V3Mn3Pb2 [Pm] by DFT-r2SCAN (remark: doubtful) -> theoretical E_gap 0.00 eV